## In-Ga-Zn oxide (amorphous, 2:1:1 metal atomic ratio), In atom (bonded to 5 O; 3.55 Å from the defect) at an O vacancy with one H 3.4 Å away (charge -1; as H on metal; the missing O was bonded to 3 In and 1 Zn; the metals nearest to the vacant site are Ga at 1.6 Å, In at 1.7 Å, In at 2.4 Å, Zn at 3.0 Å and In at 3.6 Å)
LAK on r2SCAN geometries results
remark: such values missed their lab check, which had only other elements; a learned potential made the glass; metals trap two of the electrons, and in HSE06 such forms are almost never as stable as charge +1
¹¹⁵In NQCC (C_Q): -131 MHz

## gas-phase abstraction Rh(EtCp)(CO)2 + H → Rh(cyclo[C(CH2CH2)CHCHCHCH])(CO)2 + H2
ωB97X-D3(BJ) results
entropy of activation at 298 K with respect to the free reactants (doublet channel, 1 bar standard state): -92.7 J/(mol K)
ZPVE term in the enthalpy barrier for the doublet channel with respect to infinitely separated reactants: -7.1 kJ mol⁻¹

## In-Ga-Zn oxide (amorphous, 5:1:6 metal atomic ratio), O atom (bonded to 2 In, 1 Ga and 1 Zn; 3.46 Å from the defect) at an O vacancy (charge +2; the missing O was bonded to 2 In and 1 Ga; nearest metals Ga at 1.8 Å, In at 2.4 Å, In at 2.6 Å, Zn at 3.2 Å and In at 3.5 Å)
HSE06 on r2SCAN geometries results
remark: such values missed their lab check; a learned potential made the glass
¹⁷O C_Q: -2.05 MHz

## HfSiO4 in I41/amd, Al on Si's site next to interstitial H, charge -1, spin 1/2, about C1 symmetry, nucleus: O with 1 Al at 1.74 Å and 2 Hf at 2.04 to 2.15 Å, 2.13 Å from the atom with the most spin
hybrid DFT (HSE06) results
remark: this charge is never the stable one
oxygen-17 hyperfine interaction tensor eigenvalue closest to zero: -29.6 MHz
intermediate-magnitude principal value of the ¹⁷O hyperfine tensor: -29.6 MHz
largest-magnitude principal value of the ¹⁷O hyperfine tensor: -58.2 MHz
core contribution to the ¹⁷O Fermi contact term: 7.22 MHz

## 4H-SiC in P63mc, P on C's site next to interstitial H, on the hexagonal site of C, net spin 0 μB at charge +2 and 1 μB at charge +1, in a metastable form at charge +2
DFT (r2SCAN) results
remark: one charge is never the lowest (negative U); the pair isn't bound at some charges; from an extrapolated curve; such values missed their lab check
relaxation energy in charge state +1, from the equilibrium geometry of charge state +2: 1.59 eV

## polar orthorhombic (Pca21) ZrO$_{2}$ with Ca on 3.12% of the cation sites and W on 3.12% of the cation sites, stress-free, one quasi-random Zr30CaWO64 cell, single domain, axis 1 the long one and 3 along the polarization as counted from fluorite
DFT (r2SCAN) results
remark: not checked against measurements
stiffness tensor element c$_{44}$: 82 GPa
stiffness tensor element c$_{55}$: 76 GPa
stiffness tensor element c$_{66}$: 114 GPa

## Si(110), with one H on each top Si atom, etch step (*Si)(*SiH)SiH2 + H(g) → (*Si)SiH3 + *SiH• (H• breaking the Si-Si chain bond; once the site has reacted with 1 H2), 1.25 nm² cell
r2SCAN+rVV10 results
remark: this method missed its lab check on barriers; for an etchant aimed at that atom, though a free one may go elsewhere; no saddle was found; semilocal DFT tends to lower or remove radicals' barriers
energy barrier measured from the path's initial state: 0.00 eV

## cadmium-doped InAlP$_{2}$ (P-4m2) containing 6.8×10²⁰ cm⁻³ of substitutional Cd_Al (6.25% of that sublattice), ordered alloy, periodic array of neutral dopants, at the undoped r2SCAN lattice, no spin-orbit coupling
LAK on r2SCAN geometries results
remark: the same calculation in HSE06 missed its lab check; the mass is rough, as the band is strongly mixed
optical m* for p-type carriers: 0.773 m₀
plasma energy E$_{p}$ without background dielectric screening: 1.10 eV

## cleavage of HI* to H* + I* on Ru(0001) with a preadsorbed F adlayer of areal density 11.8 nm⁻², 1.02 nm² cell
r2SCAN+rVV10//rev-vdW-DF2 results
remark: the same calculation in rev-vdW-DF2 missed its lab check on clean surfaces' barriers
E$_{TS}$ − E$_{IS}$, with the adsorbed reactant as initial state: 0.58 eV
reverse activation energy relative to the separately adsorbed products: 1.25 eV

## beta-gallia in C2/m, no. 12, lithium interstitial, charge +1, Cs symmetry
RPBE at r2SCAN's lattice results
length of the shortest Li–O bond at the defect center: 1.734 Å

## aqueous cleavage of the Sn-O bond of Sn(CH3)2(OH)-OSn(OH)2CH3 (a cluster model of a tin-oxo resist) by water, 3 further explicit waters, in pure water, hydrolysis
LC-ωPBE-D3(BJ)/SMD//B3LYP-D4 results
remark: this method missed its lab check; the change with temperature is unreliable; rough, as its top isn't a saddle; the metal has fewer neighbors than in many solids, so may react far more easily than its film; the metal may hold too few waters; ωB97M-V's barriers on metals are below measured ones; forms with a further bridge, which can be much lower, were left out
base-10 logarithm of the per-bond Eyring rate (s⁻¹) in neat water at 80 °C: 8.2
base-10 logarithm of the per-bond Eyring rate (s⁻¹) in neat water at 160 °C: 7.4

## h-boron nitride, carbon–carbon complex (C$_{\mathrm{N}}$–C$_{\mathrm{B}}$), at the measured lattice, charge 0, C2v symmetry, local vibrational mode: the only one, shared by the defect's C and C
RPBE results
remark: may lie within the host's longitudinal optical band
ν$_{harm}$: 1582 cm-1

## anatase TiO2 (I41/amd) with H on 0.781% of the O sites (4.6×10²⁰ cm⁻³), periodic array of neutral dopants, at the undoped r2SCAN lattice, no spin-orbit coupling
DFT (r2SCAN) results
remark: the same calculation in HSE06 missed its lab check
theoretical doping-induced change in the separation of the host-like conduction and valence band edges: 0.046 eV

## zinc-blende Si$_{0.5}$Ge$_{0.5}$, nickel replacing silicon, an ordered alloy, charge -1, spin 1/2, about Cs symmetry, nucleus: Ni with 4 Ge at 2.29 to 2.35 Å, part of the defect and with the most spin
hybrid DFT (HSE06) results
remark: not the lowest state that a search found; not HSE06's ground state
local spin population from Voronoi analysis: 0.887 electrons
s-projected spin magnetization within the atom's PAW sphere: 0.006 electrons
net p-electron spin within the atom's projector augmented-wave sphere: 0.018 electrons
d-orbital spin population in the atom's PAW sphere: 0.793 electrons

## Q³ α-cristobalite SiO$_{2}$(101) surface (4.9 SiOH nm⁻²), band of the Si-O stretch of OH bonded to Si (mixed with the bend of OH bonded to Si; motion of the slab's own bonds; 5 modes per cell) at the reacting site before the step O-H* + InMe3 → O-InMe2* + CH4, 1.6 nm² cell
r2SCAN+rVV10 results
remark: such values missed their lab check in r2SCAN+rVV10
minimum harmonic wavenumber among the band's modes: 891 cm-1
ω$_{harm}$ (highest mode of the band): 957 cm-1

## excess oxygen atom in a-W$_{64}$B$_{20}$N$_{16}$, in one cell, at the most stable site, with nearby atoms W 2.01, W 2.04, W 2.08, W 2.11 Å away, without zero-point energy
DFT (r2SCAN) results
remark: not checked against measurements; a learned potential made the glass
energy of solution per solute atom at the most favorable site with respect to gas-phase triplet O$_{2}$: -2.37 eV

## uncovered (110) face of molybdenum, Hf atom (bonded to O, H and 11 C, and to Mo of the surface) of intact adsorbed Hf(MeCp)2Me(OMe), coverage 0.65 per nm²
r2SCAN+rVV10 results
remark: partly dissociated, with a bond stretched by over 18%; at best metastable, as a reacted form is lower
Hf-O bond distance: 2.08 Å
Hf-H bond distance: 2.22 Å
d$_{min}$(Hf–C): 2.49 Å
Hf-C bond length (max): 2.74 Å
distance from adsorbate Hf to the bonded surface Mo atom: 3.02 Å
height relative to the topmost heavy atom of the surface before adsorption: 3.0 Å

## aluminium in Fm$\bar{3}$m, no. 225, F adatom on the (111) surface, unreconstructed, with the B step (close-packed, with a triangular microfacet), on the vicinal (332) surface with terraces 13.1 Å wide, one F per 8.5 Å of step, with F at the step, bonded to 2 Al of the step's edge
DFT (PBEsol) results
vertical distance above the unrelaxed step edge: 0.96 Å
lateral offset from the unrelaxed step edge toward the lower terrace: 0.55 Å
shortest fluorine-aluminum distance: 1.91 Å

## lithium metatantalate in R3c, no. 161, LiNbO3-type structure, in biaxial tension in (11-20), equal strains in the plane, free along its normal
DFT (r2SCAN) results
remark: past the first instability in r2SCAN
separation of the lithium–oxygen neighbours most extended by the load when biaxially strained by 16.5%: 3.315 Å
separation of the lithium–oxygen neighbours most extended by the load when biaxially strained by 17%: 3.374 Å
separation of the lithium–oxygen neighbours most extended by the load when biaxially strained by 18%: 3.755 Å

## a-GaZnO (Ga:Zn = 1:1), Ga atom (bonded to 4 O; 3.31 Å from the defect) at an O vacancy (charge 0; the missing O was bonded to 1 Ga and 3 Zn; nearest metals Zn at 1.6 Å, Zn at 1.6 Å, Zn at 1.9 Å, Ga at 2.2 Å and Ga at 3.2 Å)
HSE06 on r2SCAN geometries results
remark: such values missed their lab check; a learned potential made the glass
⁷¹Ga QCC (C_Q): -7.6 MHz

## the gas-phase insertion MoCl4 + SiHCl → Mo(SiHCl2)Cl3
ωB97M-V//ωB97X-D3(BJ) results
remark: this method missed its lab check on transition metals' reaction enthalpies
enthalpy of reaction at 298 K: -205.1 kJ mol⁻¹
ΔG$_{rxn}$ (100 °C, 1 bar): -145.0 kJ mol⁻¹
ΔG$_{rxn}$ (200 °C, 1 bar): -128.0 kJ mol⁻¹
ΔG$_{rxn}$ (300 °C, 1 bar): -111.0 kJ mol⁻¹
ΔG$_{rxn}$ (400 °C, 1 bar): -94.1 kJ mol⁻¹

## a-InZnO (In:Zn = 1:1), Zn atom (bonded to 4 O; 2.16 Å from the defect) at an O vacancy (charge +2; the missing O was bonded to 1 In and 3 Zn; nearest metals In at 1.9 Å, Zn at 2.2 Å, Zn at 2.6 Å, Zn at 3.0 Å and Zn at 3.3 Å)
DFT (r2SCAN) results
remark: such values missed their lab check; a learned potential made the glass; includes a lasting rearrangement of the glass
electric quadrupole interaction constant C_Q(⁶⁷Zn): -25.3 MHz
quadrupolar asymmetry: 0.70

## V at the Σ11 (113)[1$\bar{1}$0] symmetric tilt grain boundary of fcc Cu, one solute atom per 0.85 nm²
RPBE results
remark: only its sign in r2SCAN was checked against measurements
ΔW$_{sep}$ per solute atom (Rice-Wang), as-cleaved solute site, negative for embrittlement: 0.54 eV

## F⁻-induced Si–O bond scission in the SiO$_{2}$ model cluster SiF$_{3}$-OSiH$_{3}$ in water, 2 further explicit waters, etchant at 1 mol/L, associative path
B3LYP-D4/C-PCM results
remark: this method missed its lab check
Gibbs free energy at 25 °C of the upper point relative to the lower point (points taken from the ωB97M-V barrier): 44.2 kJ mol⁻¹